Calculated properties

At the rev-vdW-DF2//r²SCAN+rVV10 level, the reaction [C4H9S]* + HfCpCl3 → Cl* + [C4H9S]Hf(C5H5)Cl2 (HfCpCl3 = trichloro(cyclopentadienyl)hafnium) at a full inhibitor layer of butanethiol (bound by BuSH → C4H9S* + ½ H2; 5.7 per nm²), less one molecule per cell, on clean Ru(0001) (1.57 nm² cell) (remark: not checked against measurements) shows a net reaction energy with reactants and products at infinite separation of 0.77 eV.